compound & system & functional & remark & result \\
\hline
antipolar orthorhombic (Pbca) HfO2 with La on 12.5% of the cation sites, Si on 6.25% of the cation sites and compensating vacancies on 3.12% of the O sites & stress-free, one quasi-random Hf26La4Si2O62 cell & GGA-PBEsol & not checked against measurements & shortest edge of the pseudocubic cell 5.057 Å; middle edge of the pseudocubic cell 5.125 Å; longest edge of the pseudocubic cell 5.273 Å \\
interstitial H near the interface of GeO2 on Ge(111) & 2.9 Å into the Ge from interface 1, bonded to 1 Ge at charge +1, bonded to 1 Ge at charge -1 & HSE06 hybrid DFT & one site in one model; a metastable level; its depth differs with its charge; this method missed its lab check & transition level above valence band of Ge (+1/-1) 0.33 eV \\
hydroxylated anatase TiO$_2$(001) surface (4.7 terminal OH/nm²) & F atom (bonded to Mo; F-Mo 1.83 Å; one of 2 alike) of intact adsorbed MoF6, at a coverage of 0.78/nm² & r²SCAN on r²SCAN+rVV10 geometries & the real surface's full reconstruction is left out; at best metastable, as a reacted form is lower & Bader charge of F (ground state) -0.52 e; Bader charge of F (with the core hole, counting its charge) 0.07 e; adsorbate's gain of Bader electrons with the core hole (which overstates the charge transfer) 0.33 \\
4H-silicon carbide & vanadium on the Si site adjacent to As on the Si site, Si_h–Si_k site pair, M(q = +1) = 1 μ_B, M(q = 0) = 2 μ_B & r2SCAN meta-GGA & such barriers missed their lab check, and real ones can be far lower & classical capture barrier from the configuration-coordinate curves (electron capture at charge +1) 0.80 eV; Marcus capture barrier (electron capture at charge +1) 0.70 eV; classical capture barrier from the configuration-coordinate curves (hole capture at charge 0) 0.81 eV; Marcus capture barrier (hole capture at charge 0) 0.78 eV \\